V2Al (space group Cmcm), +2% biaxial strain in the (010) plane | PET-MAD-S 1.6 (machine-learned potential) | lowest optical phonon frequency at Γ (imaginary shown as negative): 141.5 cm-1